Simulation summary

When Co solute occupying a host-atom site in the Σ5 (310)/[001] symmetric tilt GB of fcc Cu (areal density of 1 Co per 0.20 nm² of interface, extension normal to the interface at 0 K, in-plane cell vectors frozen, 40-site bicrystal, minimum width 3.6 Å, interfaces 12 Å apart, strain relative to the Co-free bicrystal length, tensile stress positive) is calculated with RPBE (remark: a rearranged structure's, as it has already given way in part), the normal stress under 9% tensile strain is 10.4 GPa, the normal stress under 12% tensile strain is 12.6 GPa, the normal stress under 15% tensile strain is 13.2 GPa and the normal stress under 15.75% tensile strain is 13.4 GPa. We ran PBEsol on the (101)[010] symmetric tilt grain boundary in C11b MoSi2 (tension along z (GB normal) at 0 K, εxx = εyy = 0, 30-site bicrystal, min. width 3.2 Å, inter-GB distance 15 Å, ENCUT = 450 eV, εzz referred to the pure bicrystal length, σzz > 0 for tension) (remark: not fully relaxed) and found that its normal stress under 16.5% tensile strain is 25.0 GPa and its normal stress under 18% tensile strain is 25.8 GPa. We ran r2SCAN on a perfect crystal of hcp Ru ((10-13) planes pulled apart along their normal at 0 K, in-plane lattice constrained, no shear, smallest repeat cell with slip ruled out, positive for tension) and found that its normal stress under 13.5% tensile strain is 39.2 GPa, its normal stress under 15% tensile strain is 37.5 GPa, its normal stress under 18% tensile strain is 35.0 GPa and its normal stress under 21% tensile strain is 33.5 GPa. We ran RPBE on Bi substituting for Al at the Σ9 (221)[1-10] symmetric tilt grain boundary in fcc Al (one Bi atom per 0.48 nm² of boundary, pulled along its normal at 0 K with the lateral lattice held, 80-site bicrystal 5.6 Å across at its narrowest with boundaries 14 Å apart, strain counted from the clean bicrystal's length, tension positive) and found that its normal stress under 0% tensile strain is -1.6 GPa and its normal stress under 3% tensile strain is 1.0 GPa. When Th solute occupying a host-atom site in the Σ5 (310)/[001] symmetric tilt GB of fcc Ir (areal density of 1 Th per 0.23 nm² of interface, extension normal to the interface at 0 K, in-plane cell vectors frozen, 44-site bicrystal, minimum width 3.9 Å, interfaces 14 Å apart, strain relative to the Th-free bicrystal length, tensile stress positive) is calculated with RPBE, the normal stress under 0% tensile strain is -11.1 GPa, the normal stress under 3% tensile strain is 3.1 GPa, the normal stress under 6% tensile strain is 13.6 GPa, the normal stress under 9% tensile strain is 19.9 GPa, the normal stress under 12% tensile strain is 21.4 GPa and the normal stress under 18% tensile strain is 18.2 GPa. When the Σ3 (110) twist grain boundary in bcc Mo (tension along z (GB normal) at 0 K, εxx = εyy = 0, 39-site bicrystal, min. width 2.7 Å, inter-GB distance 15 Å, ENCUT = 450 eV, εzz referred to the pure bicrystal length, σzz > 0 for tension) is calculated with r2SCAN, the normal stress under 0% tensile strain is 0.0 GPa, the normal stress under 3% tensile strain is 11.7 GPa, the normal stress under 6% tensile strain is 21.3 GPa, the normal stress under 9% tensile strain is 28.4 GPa, the normal stress under 12% tensile strain is 33.8 GPa and the normal stress under 15% tensile strain is 37.8 GPa. When an ideal, defect-free CsCl-type RhAl lattice ((111) planes pulled apart along their normal at 0 K, in-plane lattice constrained, no shear, smallest repeat cell with slip ruled out, positive for tension) is calculated with PBEsol, the normal stress under 0% tensile strain is 0.0 GPa, the normal stress under 3% tensile strain is 9.7 GPa, the normal stress under 6% tensile strain is 16.7 GPa, the normal stress under 9% tensile strain is 21.6 GPa, the normal stress under 12% tensile strain is 25.0 GPa and the normal stress under 15% tensile strain is 27.1 GPa. We ran r2SCAN on an ideal, defect-free CsCl-type NiAl lattice ((112) planes pulled apart along their normal at 0 K, in-plane lattice constrained, no shear, smallest repeat cell with slip ruled out, positive for tension) and found that its normal stress under 0% tensile strain is 0.1 GPa, its normal stress under 3% tensile strain is 9.0 GPa, its normal stress under 6% tensile strain is 15.6 GPa, its normal stress under 9% tensile strain is 20.4 GPa, its normal stress under 12% tensile strain is 23.9 GPa and its normal stress under 15% tensile strain is 26.4 GPa. We ran PBEsol on the Σ7 (321)[-111] symmetric tilt grain boundary in fcc Au (tension along z (GB normal) at 0 K, εxx = εyy = 0, 44-site bicrystal, min. width 5.1 Å, inter-GB distance 12 Å, ENCUT = 450 eV, εzz referred to the pure bicrystal length, σzz > 0 for tension) (remark: not fully relaxed) and found that its normal stress under 24% tensile strain is 8.8 GPa. When the Σ = 3 [1-10] symmetric tilt boundary on (112) in body-centered cubic W (tension along z (GB normal) at 0 K, εxx = εyy = 0, 20-site bicrystal, min. width 2.7 Å, inter-GB distance 13 Å, ENCUT = 450 eV, εzz referred to the pure bicrystal length, σzz > 0 for tension) is calculated with RPBE, the normal stress under 18% tensile strain is 41.5 GPa, the normal stress under 21% tensile strain is 43.4 GPa and the normal stress under 21.75% tensile strain is 43.8 GPa. We ran RPBE on a perfect crystal of fluorite NiSi2 (pulled normal to (113) at 0 K with the lateral lattice held and no shear, in its smallest cell, which allows no slip, tension positive) and found that its normal stress under 18% tensile strain is 19.8 GPa, its normal stress under 21% tensile strain is 20.8 GPa, its normal stress under 24% tensile strain is 21.0 GPa, its normal stress under 24.75% tensile strain is 20.8 GPa, its normal stress under 25.5% tensile strain is 20.8 GPa and its normal stress under 27% tensile strain is 20.3 GPa.